Within HSE06, a substitutional Cl impurity at the Se site (3-fold site) in GeSe₄Sr₂ [#40] (1 of 16 replaced) is found to have a unit-cell parameter a of 10.66 angstrom, a unit cell dimension b of 10.59 angstrom, a c-axis length of 7.470 angstrom and a volume change per atom of 1.817 %.

A neutral Sc vacancy (10-fold site) in Sc2BiO [P4/nmm] (32-atom cell) was studied in r2SCAN, where its average outward movement of the atoms coordinating the defect site equals 0.188 angstrom and its largest atomic shift in the host crystal equals 0.188 angstrom.